According to B3LYP, Rb2K2MgBi2 [R-3m] has a calculated electronic band gap of 1.11 eV.